[rev-vdW-DF2] H₂O(ads) on C₂H₅-precovered Ru(0001) with a C₂H₅ areal density of 5.9 × 10^14 cm⁻², 1.02 nm² surface supercell (remark: this method missed its lab check on clean surfaces; it binds differently on the clean surface): change in adsorption energy from the clean surface (positive if weaker) = 0.41 eV
[rev-vdW-DF2] SiH₃SiH₂ adsorbed on the Si-terminated CoSi₂(111) surface pre-covered by 9.0 Cl nm⁻², 1.12 nm² surface supercell (remark: this method missed its lab check on clean surfaces; the layer rearranges into a higher form than its reference, and a lower one may exist; an adsorbed state may be short-lived; a bond is so stretched that an adsorbate may be little more than its pieces; may include a further rebuilding of the surface; the clean surface was searched harder than the layer): change in adsorption energy from the clean surface (positive if weaker) = 1.95 eV
[rev-vdW-DF2] Rh(acac)(CO)2 adsorbed on Rh(211) precovered with 7.9 NH per nm², 1.78 nm² cell, acac: acetylacetonate (remark: this method missed its lab check on clean surfaces; an adsorbed state may be short-lived; it binds differently on the clean surface): change in adsorption energy from the clean surface (positive if weaker) = 2.29 eV
[rev-vdW-DF2] SiH₃Cl adsorbed on the mixed nickel/silicon-terminated (111) face of NiSi already covered with 1.7 CH₂CHCH₂ species per square nanometer, 1.16 nm² surface supercell (remark: this method missed its lab check on clean surfaces; it binds differently on the clean surface): change in adsorption energy from the clean surface (positive if weaker) = -0.16 eV